First-principles data

Ru6NiAl7 (R-3) | r2SCAN meta-GGA | lattice parameter along the a axis: 11.11 Å | cell parameter along the c axis: 5.136 Å